GGA-PBEsol predicts that monoclinic Au6PdTi [C2/m, monoclinic] (under uniaxial strain of +1% in the [100] direction) has a density of states N(E) averaged over approximately E_F ± 0.2 eV of 0.608 states/eV per atom, an E(ε) − E(0) of 0.481 meV/atom and an applied uniaxial stress (σ > 0 for tension) of 0.847 GPa. HSE gives triclinic Au2BaSiS3Se [P1, triclinic] (P1 configuration, 40% heteroatomic pairs) a mass per unit volume of 5.910 g/cm3, an average distance from each atom to its closest neighbor of 2.346 angstrom, a lattice parameter a of 6.516 angstrom, a length of lattice vector b of 6.530 angstrom and a lattice constant c of 10.31 angstrom. r²SCAN gives orthorhombic SnFeLa2 [Pnma, orthorhombic] a density of states N(E) averaged over approximately E_F ± 0.4 eV of 0.967 states/eV per atom. DFT-LDA predicts that orthorhombic HfAu2K2Te4 [C222, orthorhombic] (remark: doubtful: it includes the strain energy of another functional's geometry) has a heat of formation of -0.59 eV/atom.